A slab model of the (110) surface of La4 Sc1 (around 8 Å thick, {100} surface in the parent cubic setting, substitutional Lu on the outermost La sites) was studied in DFT (PBEsol), where its density of states within about 0.2 eV of the Fermi level equals 2.373 states/eV per atom.
Within DFT (LDA), ZrFe4Si2 (P42/mnm) is found to have a magnetic moment of 0.4 μB per atom.
A two-dimensional structure of Hf1 S2 Se1 Te1 V1 was studied in r2SCAN+rVV10, where its magnetic moment equals 0.2 μB per atom.
Ga6PAs3Sb2 (C2) was studied in DFT (r2SCAN), where its lattice constant a equals 5.786 Å, its lattice constant b equals 17.35 Å and its lattice constant c equals 5.785 Å.